Calculated properties

Q: What does r2SCAN give for InGaZnO4 (R3m) with Hf on 4% of the Ga sites (4.9×10²⁰ cm⁻³) (crystal with Ga and Zn in separate layers, periodic array of neutral dopants, at the undoped r2SCAN lattice, no spin-orbit coupling) (remark: not checked against measurements)?
A: The band velocity at EF normalised to the undoped value after correction for band folding by the dopant array is 0.99, the unfolded spectral weight at the Fermi wave vector kF is 99 %, the hafnium admixture in the band at the Fermi energy is 0.4 % and the band weight on replaced host atom (undoped, at FS) is 0.6 %.

Task: estimate the RPBE//rev-vdW-DF2 result for PFO* dissociation to PF* + O* at the (111) surface of iridium.
Answer: Ea from the adsorbed reactant 1.69 eV

Q: What does ωB97M-V/SMD//B3LYP-D4 give for the second intermediate in the H3PO4-assisted hydrolysis of the Si–N bond of Si(NHSiH3)2(NH2)-NH2 (silicon nitride cluster model) in aqueous solution (3 further explicit waters, etchant at 1 mol/L, associative path; at this point: adduct)?
A: The Wiberg bond index of the Si–N bond to the leaving group is 0.46, the partial charge on the central Si from IAO population analysis is 1.74 e, the partial charge on the leaving nitrogen from intrinsic atomic orbital analysis is -0.77 e and the Wiberg index of the Si–O bond just formed is 0.63.

Task: estimate the r²SCAN + SOC result for YIr4B4 (space group P42/n) (r2SCAN structure).
Answer: G/A (ballistic) across (001) 0.344 ×10¹⁵ S/m², G/A (ballistic) across (100) 0.155 ×10¹⁵ S/m², G/A (ballistic) across (110) 0.158 ×10¹⁵ S/m², G/A (ballistic) across (101) 0.317 ×10¹⁵ S/m² and G/A (ballistic) across (111) 0.294 ×10¹⁵ S/m²

Q: What does ωB97X-D3(BJ) give for gaseous Te(OH)(OiPr)⁻ (doublet, anion of: hydroxo(isopropoxo)tellurium)?
A: The zero-point energy EZP is 2.977 eV.

Q: What does LDA give for rock-salt Al0.75Sc0.25N doped with 8.33 at.% Y (cation basis) (zero pressure, one Al32Sc12Y4N48 SQS) (remark: the same calculation in r2SCAN+rVV10 missed its lab check)?
A: The energy difference from the wurtzite phase, E − E_wurtzite is 85.4 meV per formula unit.

Q: What does r²SCAN+rVV10 give for rock-salt GaN doped with 41.7 at.% Sc (cation basis) (zero pressure, one Ga28Sc20N48 SQS)?
A: The a is 4.340 Å.

Q: What does scalar-relativistic r²SCAN give for a neutral Ne atom interacting with a neutral Hf atom in vacuum (in the lowest electronic state located)?
A: The ε_HOMO(R = 1.2 Å) is -2.97 eV, the ε_HOMO(R = 1.3 Å) is -2.87 eV, the ε_HOMO(R = 1.4 Å) is -2.85 eV, the ε_HOMO(R = 1.5 Å) is -2.86 eV, the ε_HOMO(R = 1.6 Å) is -2.90 eV and the ε_HOMO(R = 1.8 Å) is -3.02 eV.

Task: estimate the r²SCAN on HSE06 geometries result for a vacancy of Al next to interstitial H in wurtzite AlN (space group P63mc) (charge -1, spin 1/2, about Cs symmetry, nucleus: Al with 4 N at 1.87 to 1.90 Å, 1.87 Å from the atom with the most spin).
Answer: e²qQ/h of ²⁷Al 3.76 MHz and Voronoi spin population of the atom -0.001 electrons

Q: What does HSE06 give for a carbon substitutional on arsenic complexed with an interstitial hydrogen atom in AlAs (aluminium arsenide) (most favourable atomic arrangement for each defect charge) (remark: not checked against measurements)?
A: The algebraically smallest eigenvalue of Pij, the elastic dipole tensor, in the 0 charge state (positive if the crystal expands) is -8.9 eV, the intermediate eigenvalue of the elastic dipole tensor in charge state 0 (positive for lattice expansion) is -8.9 eV and the highest principal component of the elastic dipole tensor, P_max (charge state 0, positive for expansion of the host) is -1.4 eV.

Task: estimate the r²SCAN-D4//ωB97X-D3(BJ) result for electron-impact production of S⁺ from gaseous MoS with neutral Mo and 2 free electrons in the final state (remark: not checked against measurements).
Answer: 0 K thermochemical threshold energy 14.20 eV

Q: What does HSE06 give for a V_O filled by one H in amorphous Ga-Zn-O, Ga:Zn = 1:2 (remark: a learned potential made the glass; not checked against measurements; the RPA puts such levels lower in energy; some of its traps are shallow in r2SCAN, and may ionise in a larger cell)?
A: The standard deviation of the (+1/-1) charge transition level over sites is 0.22 eV and the σ of ε(+1/-1) over sites, after any downhill hop at each charge is 0.29 eV.

Q: What does ωB97X-D3(BJ) give for gaseous Pb(OH)⁺ (singlet, cation of: hydroxolead)?
A: The zero-point energy EZP is 0.301 eV.

Q: What does rev-vdW-DF2 on r²SCAN+rVV10 geometries give for the reaction S-S + HF → S-F + H-S of one molecule with one S-S bond in vitreous GeS2 (at one 2.02 Å bond picked for a low product and as typical, with the attacked S bonded to 1 S and 1 Ge, and the leaving S to 1 S and 1 Ge at an angle of 105° to the bond) (remark: not checked against measurements; a learned potential made the glass)?
A: The energy of the molecular precursor state relative to the gas-phase molecule plus the empty glass is -0.36 eV.

Task: estimate the B2GP-PLYP-D3(BJ)//ωB97X-D3(BJ) result for the gas-phase dissociative ionization e⁻ + InMe2(dmp) → InMe(dmp) + CH3⁺ + 2 e⁻ (dmp: 3-dimethylaminopropyl) (remark: not checked against measurements).
Answer: 0 K thermochemical threshold energy 12.54 eV

Q: What does HSE06 (partly with r²SCAN force constants) + T-matrix and Boltzmann transport give for a palladium substitutional on aluminum in α-aluminum(III) oxide (space group No. 167) (charge +1, defect conc. 1E20 cm-3, w/o free-carrier scattering) (remark: the same calculation in r2SCAN missed its lab check on dopants that give free carriers)?
A: The average mass-only phonon-defect scattering rate at 2 THz is 0.84 ns⁻¹, the average mass-only phonon-defect scattering rate at 3 THz is 6.9 ns⁻¹, the average mass-only phonon-defect scattering rate at 4 THz is 54 ns⁻¹, the average mass-only phonon-defect scattering rate at 6 THz is 170 ns⁻¹, the average mass-only phonon-defect scattering rate at 8 THz is 78 ns⁻¹ and the average mass-only phonon-defect scattering rate at 12 THz is 41 ns⁻¹.

Q: What does r²SCAN ΔSCF on r²SCAN+rVV10 geometries give for a surface Zr atom (bonded to 6 O, and to O of the adsorbate; 1.0 Å below the adsorbate-free surface's top heavy atom; one of 2 alike) beside intact adsorbed hexafluoroacetylacetone (enol) on pristine (-111) facet of m-ZrO2 (at a coverage of 0.75/nm²) (remark: its lab check passed, but had no case like this; at best metastable, as a reacted form is lower; less sure for a transition metal in a compound)?
A: The zirconium 3d5/2 core-electron binding energy shift (ΔCEBE) from the same level in the substrate is 0.13 eV, the Zr 3d5/2 core-level shift excluding final-state screening, relative to the same line of the substrate is 0.11 eV and the Zr 3d5/2 final-state shift vs. the substrate line is 0.02 eV.

Task: estimate the ωB97M-V//ωB97X-D3(BJ) result for gaseous RuOBr (name: bromooxoruthenium) (remark: not checked against measurements).
Answer: vertical detachment energy of the anion 3.10 eV

Q: What does r²SCAN+rVV10 give for a freestanding HfO2 membrane with (100) faces and 8 cation layers, derived from the tetragonal P42/nmc polymorph (Miller indices referred to a 3.6 × 3.6 × 5.2 Å cell, under +1.5% biaxial strain, clean surfaces) (remark: not checked against measurements; the film left that phase as it relaxed, and what it became depends on the search)?
A: The surface excess energy per unit area, averaged over both sides and referenced to the equally strained crystal is 1.639 J/m^2, the total energy minus that of the strain-free bulk P21/c structure is 626.0 meV per cation and the size of the vacuum-level shift from one face to the other is 0.00 eV.

Q: What does r²SCAN with half a core hole give for an O atom (neighbours Ga at 1.77 Å (which has 4 O), Zn at 2.03 Å (4 O), In at 2.14 Å (5 O)) in amorphous InGaZnO4 of low density (4.75 g/cm³) (defect-free, quenched sample 3, 1 eV broadening, energy scale calibrated to ZnO's measured peak) (remark: such values missed their lab check; a learned potential made the glass)?
A: The leading-edge position of the O K-edge XAS at σ_abs = 0.25 Mb is 531.72 eV, the centroid energy of the O K-edge absorption spectrum between 528 and 548 eV is 538.78 eV, the energy position of peak 1 of 2 in the O K-edge X-ray absorption near-edge structure is 536.4 eV and the energy of the 2nd of 2 peaks in the O K-edge XANES is 543.0 eV.

Q: What does LAK on r²SCAN geometries give for an O atom (neighbours Ga at 1.89 Å (which has 4 O), Ga at 1.95 Å (4 O), Ga at 2.11 Å (4 O), In at 2.38 Å (6 O); 2.81 Å from the defect) at an O vacancy (charge +1; the missing O was bonded to 2 In and 1 Ga; nearest metals Ga at 1.9 Å, In at 2.7 Å, Ga at 3.0 Å, Ga at 3.2 Å and In at 3.2 Å) in amorphous indium-gallium oxide (1:2 In:Ga) (remark: a learned potential made the glass; it may ionize in a larger cell; this form is never the stable one in HSE06)?
A: The s-orbital spin population in the atom's PAW sphere is 0.009 electrons and the spin-up minus spin-down p occupancy of the atom's PAW sphere is 0.060 electrons.

Q: What does r²SCAN with semicore states give for an O atom (bonded to 3 Zn at 1.86 to 1.96 Å) in amorphous In-Ga-Zn oxide (In:Ga:Zn = 3:1:2) (defect-free, quenched sample 7) (remark: such values missed their lab check; a learned potential made the glass)?
A: The ¹⁷O C_Q is 4.68 MHz.

Task: estimate the rev-vdW-DF2 result for CCN* → C2* + N* on the Al-terminated RuAl(100) surface (remark: not checked against measurements).
Answer: ΔE_rxn (species adsorbed separately) 0.41 eV

Task: estimate the PBE0-D3(BJ)//ωB97X-D3(BJ) result for gaseous MoFCl3 (name: trichlorofluoromolybdenum) (remark: not checked against measurements).
Answer: IE_v 9.18 eV, adiabatic IE 8.95 eV, electron affinity at the fixed neutral geometry 1.66 eV, EA_adiab 2.55 eV and vertical detachment energy of the anion 3.53 eV